* UTiO5 in C2/c: r2SCAN shifted to the HSE06 gap refractive index n (λ → ∞) 2.32, ion-clamped dielectric constant 5.38, index of refraction n for 589 nm light 2.43, long-wavelength Δn 0.072, Δn at 589 nm 0.132, Abbe number V_d 15
* SrSF in Cmce: r2SCAN shifted to the HSE06 gap refractive index n (λ → ∞) 1.92, ion-clamped dielectric constant 3.70, index of refraction n for 589 nm light 1.98, long-wavelength Δn 0.206, Δn at 589 nm 0.241, Abbe number V_d 24
* CaCu₂GeS₄ in I4̄2m, no. 121: r2SCAN shifted to the HSE06 gap refractive index n (λ → ∞) 2.49, ion-clamped dielectric constant 6.18, index of refraction n for 589 nm light 2.67, long-wavelength Δn 0.055, Δn at 589 nm 0.052, lowest photon energy with direct absorption coefficient α_dir ≥ 1 μm⁻¹ 2.66 eV
* La2Zr2O7 in Fd-3m: r2SCAN shifted to the HSE06 gap refractive index n (λ → ∞) 2.03, ion-clamped dielectric constant 4.13, index of refraction n for 589 nm light 2.07, Abbe number V_d 40, lowest photon energy with direct absorption coefficient α_dir ≥ 1 μm⁻¹ 5.83 eV, calculated absorption threshold measured from the band-gap energy 0.22 eV
* Li₆Po₂Se in I4/mmm, no. 139: r2SCAN shifted to the HSE06 gap+SOC refractive index n (λ → ∞) 2.28, ion-clamped dielectric constant 5.18, index of refraction n for 589 nm light 2.47, long-wavelength Δn 0.026, Δn at 589 nm 0.034, lowest photon energy with direct absorption coefficient α_dir ≥ 1 μm⁻¹ 2.37 eV
* C₂H₃N₃S in P2₁/c, no. 14: r2SCAN+rVV10 shifted to the HSE06 gap refractive index n (λ → ∞) 1.86, ion-clamped dielectric constant 3.45, index of refraction n for 589 nm light 1.91, long-wavelength Δn 0.257, Δn at 589 nm 0.274, Abbe number V_d 24
* Li₃Ag₃CuF₈ in C2/m, no. 12: r2SCAN shifted to the HSE06 gap refractive index n (λ → ∞) 1.63, ion-clamped dielectric constant 2.64, index of refraction n for 589 nm light 1.64, long-wavelength Δn 0.021, Δn at 589 nm 0.022, Abbe number V_d 46
* Ce6ZnSi2S14 in P3: r2SCAN shifted to the HSE06 gap refractive index n (λ → ∞) 2.35, ion-clamped dielectric constant 5.51, index of refraction n for 589 nm light 2.44, long-wavelength Δn 0.003, Δn at 589 nm 0.004, Abbe number V_d 19
* Eu₃NbO₇ in P1̄, no. 2: r2SCAN shifted to the HSE06 gap refractive index n (λ → ∞) 2.12, ion-clamped dielectric constant 4.48, index of refraction n for 589 nm light 2.20, long-wavelength Δn 0.158, Δn at 589 nm 0.213, Abbe number V_d 13
* olivine NaYGeO₄: r2SCAN shifted to the HSE06 gap refractive index n (λ → ∞) 1.72, ion-clamped dielectric constant 2.96, index of refraction n for 589 nm light 1.74, long-wavelength Δn 0.028, Δn at 589 nm 0.029, Abbe number V_d 50
* Rb₄AuCl₃ in Cmmm, no. 65: r2SCAN+rVV10 shifted to the HSE06 gap refractive index n (λ → ∞) 1.71, ion-clamped dielectric constant 2.94, index of refraction n for 589 nm light 1.77, long-wavelength Δn 0.015, Δn at 589 nm 0.027, Abbe number V_d 17
* Cs₂WBr₂Cl₄ in I4/mmm, no. 139: r2SCAN+U+rVV10 shifted to the HSE06 gap refractive index n (λ → ∞) 1.92, ion-clamped dielectric constant 3.70, index of refraction n for 589 nm light 2.01, long-wavelength Δn 0.003, Δn at 589 nm 0.022, lowest photon energy with direct absorption coefficient α_dir ≥ 1 μm⁻¹ 3.19 eV